Simulation summary

| Formula | Symmetry | Functional | Colour parameter L* | Color coordinate a* | CIE b* | Colour coordinate C* (CIELAB) |
|---|---|---|---|---|---|---|
| intermetallic Y3Ni2In3 | P-62m | r2SCAN | 78 | 0.00 | 5 | 5 |
| Sc2PtB6 | Pbam | r2SCAN | 72 | -2 | 0.00 | 2 |
| Sr2NiSn2 | C2/m | r2SCAN | 72 | 3 | 5 | 6 |
| barium palladium indium antimonide (BaPd2InSb) | P4/nmm | r2SCAN | 76 | 6 | 20 | 21 |
| intermetallic Ta3NbV8 | P3m1 | r2SCAN | 84 | -2 | 1 | 3 |
| intermetallic Sc3MgHf2 | P4/mmm | r2SCAN | 79 | -2 | 5 | 6 |
| BaCaMg2Ag4 | R-3m | r2SCAN | 88 | 2 | 1 | 2 |
| magnesium platinum nitride (Mg3PtN) | Pm-3m | r2SCAN | 77 | -11 | -7 | 13 |
| La4ScTe5 | R-3m | r2SCAN+rVV10 | 50 | 9 | 10 | 13 |
| intermetallic NbBeBi | Cmcm | r2SCAN+rVV10 | 75 | 0.00 | -1 | 1 |
| PdPt5B3 | C2/m | r2SCAN | 75 | -2 | 5 | 6 |
| MnGe | P6/mmm | r2SCAN | 77 | -1 | 3 | 3 |
| vanadium iridium germanide (V12IrGe3) | Pmmm | r2SCAN | 83 | 0.00 | 3 | 3 |
| intermetallic YZr5 | Cm | r2SCAN | 83 | 0.00 | 1 | 1 |
| intermetallic La2Pt4ZnAl3 | P-4m2 | r2SCAN | 78 | 1 | 7 | 7 |
| intermetallic LaZrZn2 | P4/mmm | r2SCAN | 78 | 1 | -7 | 7 |
| calcium chromium carbide (CaCrC) | P4/nmm | r2SCAN+rVV10 | 72 | -7 | 15 | 16 |
| Ca3Ni7Sn2 | R-3m | r2SCAN | 78 | 2 | 10 | 10 |
| intermetallic AgAu6Zn6 | P6/mmm | r2SCAN | 89 | 1 | 5 | 5 |
| cesium rhodium arsenide (CsRh2As2) | I4/mmm | r2SCAN | 69 | -5 | 0.00 | 5 |
| La3Rh7Sn2 | R-3m | r2SCAN | 81 | -1 | 6 | 6 |
| Hf4BTe5 | C2/m | r2SCAN+rVV10 | 65 | 4 | 2 | 4 |
| samarium cobalt carbide (SmCoC2) | Amm2 | r2SCAN | 66 | -2 | -6 | 6 |
| CuPtAsS2 | Cmc21 | r2SCAN | 71 | 2 | 1 | 2 |
| intermetallic Y2AgAu4Al3 | P-4m2 | r2SCAN | 82 | 4 | 25 | 25 |
| intermetallic RbPtPb2 | Cmcm | r2SCAN | 72 | 0.00 | 2 | 2 |
| intermetallic Dy3Tl5 | Cmcm | r2SCAN | 81 | 1 | 2 | 2 |
| TaV2Mo | P4/mmm | r2SCAN | 80 | -3 | 1 | 3 |
| intermetallic La2Ag3In | Fmmm | r2SCAN | 82 | 0.00 | 12 | 12 |
| intermetallic Mg2IrPt | P4/mmm | r2SCAN | 85 | -2 | 8 | 8 |
| Au3Ge2Sb2 | C2/m | r2SCAN | 86 | 0.00 | 2 | 2 |
| YbRh2Ge2 | I4/mmm | r2SCAN | 76 | 2 | 7 | 8 |